DFT results

## Si(100)-(2×1), with one H on each dimer atom, then modified (H replaced by Cl: 6.8 per nm²), recoil ejection of Cl from the surface, kick along the outward normal to the Cl atom, which has 1 Cl-Si bond to the surface and is outermost, 1.18 nm² cell at 0 K
r2SCAN results
length of its Cl-Si bond to the surface (before the kick): 2.06 Å
Bader charge of the kicked Cl (before the kick): -0.73 e

## H/Si0.5Ge0.5(100)-(2×1) (1 H per dimer atom) + HCl (4.9 nm⁻²), recoil ejection of Cl from the surface, outward normal impulse on an outermost chlorine atom bound to 1 surface silicon atom, 1.22 nm² simulation cell at 0 K
r2SCAN results
length of its Cl-Si bond to the surface (before the kick): 2.04 Å
Bader charge of the kicked Cl (before the kick): -0.73 e